First-principles data

* HfIrCu (Imma), (010) slab: r²SCAN work function 4.00 eV
* Sr₃Ge₂B₆O₁₆ (P-1): HSE theoretical band gap 6.61 eV